Computed values

r²SCAN+rVV10 run on Bi2ZrSnS6 (R-3m) finished: average volume per atom = 23.6 Å³ per atom
r²SCAN+DMFT at 600 K with a fixed double counting, paramagnetic run on Mn2GaPo (I4/mmm), double counting: fixed, kelvin: 600 finished: E_g (DMFT, paramagnetic) = 0.0 eV, largest long-time local moment (z component, paramagnetic DMFT) = 3.46 μ_B, largest single-axis instantaneous local moment from dynamical mean-field theory = 3.63 μ_B
r²SCAN+U run on SrLa2CoO6 (Cmc21) finished: density ρ = 5.36 g/cm3, decomposition energy ΔE_d (compound minus competing phases) = 62 meV/atom
r²SCAN+rVV10 run on SmAlSF4 (Pm) finished: enthalpy of formation = -3.63 eV/atom
r²SCAN+rVV10 run on LaRuF7 (P2/c) finished: average volume per atom = 12.3 Å³ per atom
r2SCAN run on LiNbMoB6 (P63/mmc) finished: bulk elastic modulus = 259 GPa
PBEsol+DMFT at 600 K with a fixed double counting, paramagnetic run on Sr4Ti3VN8 (P4mm), double counting: fixed, bands: pbesol, kelvin: 600 finished: DMFT mass enhancement = 2.26, Sommerfeld constant per formula unit calculated within DMFT = 12.0 mJ/(mol K²), largest long-time local moment (z component, paramagnetic DMFT) = 0.64 μ_B, largest single-axis instantaneous local moment from dynamical mean-field theory = 1.68 μ_B
r2SCAN run on Cu15O12(AsO4)2 (P-1) finished: enthalpy of formation = -0.85 eV/atom